At the r²SCAN level, BaCo2Ga2 (Fddd) shows a states at the Fermi level of 0.20 per eV per atom.